Simulation summary

With HSE06, we obtain for Cd2MnNbO6 (#5) (remark: not the ground state) an average bond length from Cd to its 3 closest atoms of 2.269 Å.